DFT results

r2SCAN meta-GGA gives monoclinic trihafnium tetranitride (P2<sub>1</sub>/m) a weighted surface energy of the Wulff shape of 1.34 J/m^2, a surface area fraction of the dominant form on the equilibrium crystal shape of 30 %, a Wulff shape flatness of 1.63, an elongation of the equilibrium crystal shape of 1.05, a Wadell sphericity of the Wulff polyhedron of 0.84 and a formation energy of a 5-nanometer particle of -1.643 eV atom⁻¹. r2SCAN meta-GGA gives monoclinic Sr<sub>3</sub>Ca<sub>2</sub>Ti<sub>2</sub>O<sub>7</sub>(O<sub>2</sub>)<sub>2</sub> (C2/m) a weighted surface energy of the Wulff shape of 0.69 J/m^2, a surface area fraction of the dominant form on the equilibrium crystal shape of 48 %, a Wulff shape flatness of 1.69, an elongation of the equilibrium crystal shape of 1.06, a Wadell sphericity of the Wulff polyhedron of 0.80 and a formation energy of a 5-nanometer particle of -2.842 eV atom⁻¹. r2SCAN meta-GGA gives trigonal HfCdB (P-3m1) a weighted surface energy of the Wulff shape of 1.49 J/m^2, a surface area fraction of the dominant form on the equilibrium crystal shape of 39 %, a Wulff shape flatness of 1.65, an elongation of the equilibrium crystal shape of 1, a Wadell sphericity of the Wulff polyhedron of 0.89 and a formation energy of a 5-nanometer particle of -0.363 eV atom⁻¹. r2SCAN meta-GGA gives tetragonal NaAlC (P4/nmm) a weighted surface energy of the Wulff shape of 0.72 J/m^2, a surface area fraction of the dominant form on the equilibrium crystal shape of 49 %, a Wulff shape flatness of 2.71, an elongation of the equilibrium crystal shape of 1, a Wadell sphericity of the Wulff polyhedron of 0.78 and a formation energy of a 5-nanometer particle of 0.149 eV atom⁻¹. r2SCAN meta-GGA gives T2-MgAl<sub>2</sub>C<sub>2</sub> a weighted surface energy of the Wulff shape of 1.58 J/m^2, a surface area fraction of the dominant form on the equilibrium crystal shape of 64 %, a Wulff shape flatness of 1.24, an elongation of the equilibrium crystal shape of 1, a Wadell sphericity of the Wulff polyhedron of 0.87 and a formation energy of a 5-nanometer particle of -0.034 eV atom⁻¹. r2SCAN meta-GGA gives NdPO4 (C222) a weighted surface energy of the Wulff shape of 0.71 J/m^2, a surface area fraction of the dominant form on the equilibrium crystal shape of 40 %, a Wulff shape flatness of 1.06 and a formation energy of a 5-nanometer particle of -3.109 eV atom⁻¹. DFT (PBEsol) predicts that ilmenite NaBiO3 (R-3) has a weighted surface energy of the Wulff shape of 0.51 J/m^2, a surface area fraction of the dominant form on the equilibrium crystal shape of 45 %, a Wulff shape flatness of 2.93, an elongation of the equilibrium crystal shape of 1, a Wadell sphericity of the Wulff polyhedron of 0.78 and a formation energy of a 5-nanometer particle of -1.138 eV atom⁻¹. r2SCAN meta-GGA predicts that NaTmS2 (R-3m) (face: (0 0 1)) has a weighted surface energy of the Wulff shape of 0.54 J/m^2, a surface area fraction of the dominant form on the equilibrium crystal shape of 84 %, a Wulff shape flatness of 1.13, an elongation of the equilibrium crystal shape of 1, a Wadell sphericity of the Wulff polyhedron of 0.84 and a formation energy of a 5-nanometer particle of -2.051 eV atom⁻¹. r2SCAN meta-GGA gives tetragonal BaSrO<sub>2</sub> (P4mm) a weighted surface energy of the Wulff shape of 0.36 J/m^2, a surface area fraction of the dominant form on the equilibrium crystal shape of 56 %, a Wulff shape flatness of 1.55, an elongation of the equilibrium crystal shape of 1, a Wadell sphericity of the Wulff polyhedron of 0.79 and a formation energy of a 5-nanometer particle of -2.767 eV atom⁻¹. r2SCAN meta-GGA predicts that trigonal NaHoAl<sub>4</sub>C<sub>4</sub> (P-3m1) has a weighted surface energy of the Wulff shape of 1.14 J/m^2, a surface area fraction of the dominant form on the equilibrium crystal shape of 48 %, a Wulff shape flatness of 1.89, an elongation of the equilibrium crystal shape of 1, a Wadell sphericity of the Wulff polyhedron of 0.80 and a formation energy of a 5-nanometer particle of -0.166 eV atom⁻¹. r2SCAN meta-GGA gives antifluorite Li2S (Fm-3m) a weighted surface energy of the Wulff shape of 0.39 J/m^2, a surface area fraction of the dominant form on the equilibrium crystal shape of 100 %, a Wulff shape flatness of 1, an elongation of the equilibrium crystal shape of 1, a Wadell sphericity of the Wulff polyhedron of 0.85 and a formation energy of a 5-nanometer particle of -1.458 eV atom⁻¹. r2SCAN meta-GGA gives trigonal YCu<sub>2</sub>TlP<sub>2</sub> (P-3m1) (face: (0 0 1)) a weighted surface energy of the Wulff shape of 0.46 J/m^2, a surface area fraction of the dominant form on the equilibrium crystal shape of 59 %, a Wulff shape flatness of 3.62, an elongation of the equilibrium crystal shape of 1, a formation energy of a 5-nanometer particle of -0.571 eV atom⁻¹ and a proportion of the equilibrium crystal habit covered by {0001} faces of 59 %. r2SCAN meta-GGA predicts that TmAl3S6 (I422) has a weighted surface energy of the Wulff shape of 0.33 J/m^2, a surface area fraction of the dominant form on the equilibrium crystal shape of 72 %, a Wulff shape flatness of 1, an elongation of the equilibrium crystal shape of 2.46, a Wadell sphericity of the Wulff polyhedron of 0.80 and a formation energy of a 5-nanometer particle of -1.393 eV atom⁻¹. r2SCAN meta-GGA predicts that double perovskite Ba<sub>2</sub>ScTaO<sub>6</sub> has a weighted surface energy of the Wulff shape of 1.33 J/m^2, a Wulff shape flatness of 1, an elongation of the equilibrium crystal shape of 1 and a formation energy of a 5-nanometer particle of -3.352 eV atom⁻¹. DFT (PBEsol) predicts that BaSr2TiO5 (P4/mmm) has a weighted surface energy of the Wulff shape of 0.59 J/m^2, a surface area fraction of the dominant form on the equilibrium crystal shape of 56 %, a Wulff shape flatness of 1.52, an elongation of the equilibrium crystal shape of 1, a Wadell sphericity of the Wulff polyhedron of 0.79 and a formation energy of a 5-nanometer particle of -2.934 eV atom⁻¹. r2SCAN meta-GGA gives Cs2B9C2N7 (Amm2) a weighted surface energy of the Wulff shape of 0.59 J/m^2, a surface area fraction of the dominant form on the equilibrium crystal shape of 74 % and a Wulff shape flatness of 6.21. r2SCAN meta-GGA gives triclinic NbVF<sub>6</sub> (P-1) a weighted surface energy of the Wulff shape of 0.46 J/m^2, a surface area fraction of the dominant form on the equilibrium crystal shape of 34 %, a Wulff shape flatness of 1.03, an elongation of the equilibrium crystal shape of 1.08, a Wadell sphericity of the Wulff polyhedron of 0.80 and a formation energy of a 5-nanometer particle of -3.135 eV atom⁻¹. r2SCAN meta-GGA gives rhombohedral LiTmS<sub>2</sub> (R-3m) (face: (0 0 1)) a weighted surface energy of the Wulff shape of 0.52 J/m^2, a surface area fraction of the dominant form on the equilibrium crystal shape of 63 %, a Wulff shape flatness of 1.63, an elongation of the equilibrium crystal shape of 1, a Wadell sphericity of the Wulff polyhedron of 0.83 and a formation energy of a 5-nanometer particle of -2.049 eV atom⁻¹. r2SCAN meta-GGA gives orthorhombic barium metaborate (Pbcn) a weighted surface energy of the Wulff shape of 0.44 J/m^2, a surface area fraction of the dominant form on the equilibrium crystal shape of 43 %, a Wulff shape flatness of 1.58, an elongation of the equilibrium crystal shape of 1.51, a Wadell sphericity of the Wulff polyhedron of 0.80 and a formation energy of a 5-nanometer particle of -2.826 eV atom⁻¹. r2SCAN meta-GGA predicts that rhombohedral Na<sub>2</sub>CaSb<sub>4</sub>O<sub>12</sub> (R-3) has a weighted surface energy of the Wulff shape of 0.65 J/m^2, a surface area fraction of the dominant form on the equilibrium crystal shape of 53 %, a Wulff shape flatness of 3.54, an elongation of the equilibrium crystal shape of 1, a Wadell sphericity of the Wulff polyhedron of 0.73 and a formation energy of a 5-nanometer particle of -1.832 eV atom⁻¹. r2SCAN meta-GGA gives trigonal NiCuAl<sub>3</sub> (P3m1) a weighted surface energy of the Wulff shape of 1.59 J/m^2, a surface area fraction of the dominant form on the equilibrium crystal shape of 33 %, a Wulff shape flatness of 1, an elongation of the equilibrium crystal shape of 1.13 and a formation energy of a 5-nanometer particle of -0.277 eV atom⁻¹. r2SCAN meta-GGA predicts that AcOBr (P4/nmm) (face: (0 0 1)) has a weighted surface energy of the Wulff shape of 0.31 J/m^2, a surface area fraction of the dominant form on the equilibrium crystal shape of 71 %, a Wulff shape flatness of 4.98, an elongation of the equilibrium crystal shape of 1, a Wadell sphericity of the Wulff polyhedron of 0.62 and a formation energy of a 5-nanometer particle of -3.222 eV atom⁻¹. r2SCAN meta-GGA predicts that hexagonal rubidium metazirconate (P6<sub>3</sub>/mcm) has a weighted surface energy of the Wulff shape of 0.41 J/m^2, a Wulff shape flatness of 1, an elongation of the equilibrium crystal shape of 1.15, a Wadell sphericity of the Wulff polyhedron of 0.93 and a formation energy of a 5-nanometer particle of -2.526 eV atom⁻¹. r2SCAN meta-GGA predicts that Hg2Zr5N4 (R-3m) has a weighted surface energy of the Wulff shape of 1.08 J/m^2, a surface area fraction of the dominant form on the equilibrium crystal shape of 63 %, a Wulff shape flatness of 1.7, an elongation of the equilibrium crystal shape of 1, a Wadell sphericity of the Wulff polyhedron of 0.81 and a formation energy of a 5-nanometer particle of -1.304 eV atom⁻¹. r2SCAN meta-GGA predicts that tetragonal LaMgSi (I4/mmm) has a weighted surface energy of the Wulff shape of 0.81 J/m^2, a surface area fraction of the dominant form on the equilibrium crystal shape of 37 %, a Wulff shape flatness of 1.52, an elongation of the equilibrium crystal shape of 1 and a formation energy of a 5-nanometer particle of -0.403 eV atom⁻¹. r2SCAN meta-GGA gives LiNbO2 (P63/mmc) a weighted surface energy of the Wulff shape of 1.60 J/m^2, a surface area fraction of the dominant form on the equilibrium crystal shape of 40 %, a Wulff shape flatness of 1.5, an elongation of the equilibrium crystal shape of 1, a Wadell sphericity of the Wulff polyhedron of 0.87 and a formation energy of a 5-nanometer particle of -2.476 eV atom⁻¹. r2SCAN meta-GGA gives B1 hafnium(III) nitride a weighted surface energy of the Wulff shape of 1.76 J/m^2, a surface area fraction of the dominant form on the equilibrium crystal shape of 69 %, a Wulff shape flatness of 1, an elongation of the equilibrium crystal shape of 1 and a formation energy of a 5-nanometer particle of -1.702 eV atom⁻¹. r2SCAN meta-GGA gives rhombohedral EuSiF<sub>6</sub> (R-3m) a weighted surface energy of the Wulff shape of 0.39 J/m^2, a surface area fraction of the dominant form on the equilibrium crystal shape of 74 %, a Wulff shape flatness of 1, an elongation of the equilibrium crystal shape of 2.02, a Wadell sphericity of the Wulff polyhedron of 0.85 and a formation energy of a 5-nanometer particle of -3.707 eV atom⁻¹. r2SCAN meta-GGA predicts that orthorhombic TmAsS (Pnma) has a weighted surface energy of the Wulff shape of 0.73 J/m^2, a Wulff shape flatness of 1.13 and a formation energy of a 5-nanometer particle of -1.651 eV atom⁻¹. DFT (PBEsol) gives Pr2ThCo4I (P-6m2) a weighted surface energy of the Wulff shape of 0.82 J/m^2, a surface area fraction of the dominant form on the equilibrium crystal shape of 55 %, a Wulff shape flatness of 2.84, an elongation of the equilibrium crystal shape of 1, a Wadell sphericity of the Wulff polyhedron of 0.78 and a formation energy of a 5-nanometer particle of -0.260 eV atom⁻¹. r2SCAN meta-GGA gives rhombohedral NaAl(CO<sub>3</sub>)<sub>2</sub> (R-3) a weighted surface energy of the Wulff shape of 0.60 J/m^2, a surface area fraction of the dominant form on the equilibrium crystal shape of 74 %, a Wulff shape flatness of 1.5, an elongation of the equilibrium crystal shape of 1, a Wadell sphericity of the Wulff polyhedron of 0.86 and a formation energy of a 5-nanometer particle of -2.035 eV atom⁻¹. r2SCAN meta-GGA predicts that xenotime-type dysprosium orthoarsenate has a weighted surface energy of the Wulff shape of 0.89 J/m^2, a surface area fraction of the dominant form on the equilibrium crystal shape of 63 %, a Wulff shape flatness of 1, an elongation of the equilibrium crystal shape of 1.72, a Wadell sphericity of the Wulff polyhedron of 0.84 and a formation energy of a 5-nanometer particle of -2.541 eV atom⁻¹.